Simulation summary

Fe2BeSi (P4/nmm, tetragonal) by r²SCAN -> net magnetization 0.46 μB/atom
RbTlCl2 (Pmma, orthorhombic) by HSEsol -> heat of formation -1.52 eV/atom
CrWF6 (Fm-3m, cubic) by r²SCAN -> volume per atom 15.3 Å3/atom
K2NiF4-type Ba2ZrO4 by HSE -> computed direct band gap 4.79 eV
CsLiBe2O3 (Cm, monoclinic) by r²SCAN+rVV10 -> volumetric mass density 3.15 g/cc, energy above the convex hull of competing phases 61 meV atom⁻¹, cohesive energy 5.07 eV/atom
SrNi2F6 (I-42m, tetragonal) by r²SCAN -> energy above the convex hull of competing phases 51 meV atom⁻¹
BaCl2·2H2O (P4/nmm, tetragonal) by r²SCAN -> volumetric mass density 3.11 g/cc, energy above the convex hull of competing phases 31 meV atom⁻¹, cohesive energy 3.84 eV/atom [experiment: BaCl2(H2O)2 (P21/c): density 3.1 g/cm³ (297 K)]
ZrTe3 (P21/m, monoclinic) by GGA-PBE -> heat of formation -0.71 eV/atom
Ba2MgF6 (Fm-3m, cubic) by HSE -> net magnetization 0.00 μB/atom
HgPdF4 (P21/c, monoclinic) by r²SCAN -> heat of formation -1.50 eV/atom
NaBaBi (Pnma, orthorhombic) by r²SCAN+rVV10 -> net magnetization 0.00 μB/atom
CsCu2I3 (Cmcm, orthorhombic) by HSEsol -> net magnetization 0.00 μB/atom